First-principles data

CaAl₄ (I4/mmm) / PBEsol+D4 / volume: 20.3 Å³/atom